Tl2CeInCl6 (thallium cerium indium chloride) (P2_1/c) | r2SCAN+U | energy above the ground-state hull: 45 meV/atom | theoretical density: 4.40 g cm⁻³
Ba6PdP (barium palladium phosphide) (C2/m) | r2SCAN+rVV10 | elastic shear modulus: 7.1 GPa | Young's modulus (Y): 17.8 GPa | transverse contraction ratio: 0.25 | theoretical density: 3.83 g cm⁻³ | modulus of hydrostatic compression: 11.4 GPa | A^U: 0.72
Y3Ni2Pd intermetallic (P4/mmm) | DFT-r2SCAN | mean atomic volume: 19.9 Å³/atom
MnCo3C (manganese cobalt carbide) (Pm-3m) | DFT-r2SCAN | plasma energy ħω_p: 3.58 eV | Fermi-surface rms average of vF: 3.44 ×10⁵ m/s | electrical resistivity times electron MFP: 14.0 ×10⁻¹⁶ Ω m² | charge-current spin polarization Pj: 74 %
Cs2CrO4 (cesium chromium oxide) (Pnma) | DFT-r2SCAN | band gap pressure coefficient: 6.1 meV/GPa | calculated change in band gap per unit volumetric strain: -0.15 eV | calculated direct band gap deformation potential ∂Eg,dir/∂ln V: -0.36 eV | modulus of hydrostatic compression: 25.4 GPa
Y2ZrSe5 (yttrium zirconium selenide) (Cmcm) | r2SCAN+rVV10 shifted to the HSE06 gap | static refractive index n(0): 2.63 | high-frequency dielectric constant ε∞: 6.90 | refractive index at a wavelength of 589 nm: 3.07 | birefringence in the long-wavelength limit: 0.151 | Δn at 589 nm: 0.340 | direct absorption onset at α = 1 μm⁻¹: 2.15 eV
monoclinic NiO4W | r2SCAN+U | hole effective mass at 4° from the normal to the ab plane: 2.7 m₀ | effective mass of holes in the b direction: 7.4 m₀ | effective mass of holes at 4° to the a-axis: 8.6 m₀
C20H12N6O2 (P2_1/c) | r2SCAN+rVV10 | effective mass of holes in the b direction: 1.0 m₀ | mh* along a: 1.7 m₀
Cs2Ce2MgSe6 (cesium cerium magnesium selenide) (C2/m) | r2SCAN+rVV10 | mean atomic volume: 34.2 Å³/atom
Cs3RbTl2F9 (P-3m1) | DFT-r2SCAN | Tl 6s partial density of states at the Fermi level per eV per Tl atom: 0.46 | Tl 6p partial density of states at the Fermi level per eV per Tl atom: 0.038 | F 2p partial density of states at the Fermi level per eV per F atom: 0.064
SrVO3 (I4/mcm) | r2SCAN+U | shortest V–O bond length: 1.85 angstrom | shortest Sr–O bond length: 2.70 angstrom
VMoRh3 intermetallic (C2/c) | DFT-r2SCAN | real part of the dielectric constant at a wavelength of 633 nm: -5.5 | ε″(633 nm): 51